DFT results

* orthorhombic Ga (Cmce, orthorhombic), at a pressure of 5 GPa: r2SCAN wavenumber of the lowest-lying optical phonon at the Brillouin zone centre (negative if imaginary) 77.13 cm-1
* rhombohedral KScO2 (R-3m, rhombohedral): PBEsol wavenumber of the lowest-lying optical phonon at the Brillouin zone centre (negative if imaginary) 126.7 cm-1, Tr(κ_L)/3 at room temperature 9.099 W m-1 K-1, in-plane (⊥ c) lattice thermal conductivity at room temperature 10.35 W m-1 K-1, phonon thermal conductivity along the c-axis at room temperature 6.605 W m-1 K-1, isotopically pure lattice thermal conductivity κ_pure at room temperature, averaged over x, y and z 9.168 W m-1 K-1